Simulation summary

Calculations on Ag4Zn4Al [I4/mmm] with DFT (r2SCAN) yield a principal EFG component V$_{zz}$ at the Ag site of 2.16 ×10²¹ V/m², an asymmetry parameter of the electric field gradient at Ag of 0.66, a principal EFG component V$_{zz}$ at the Zn site of -0.88 ×10²¹ V/m², an asymmetry parameter of the electric field gradient at Zn of 0.80, a magnitude of the Zn quadrupole coupling constant of 2.58 MHz and a position of the highest-frequency peak in the zinc NQR spectrum of 0.706 MHz.